Calculations on BaLa2Ag2In2 (space group R-3m) with DFT (r2SCAN) yield a volume of 31 Å³ per atom.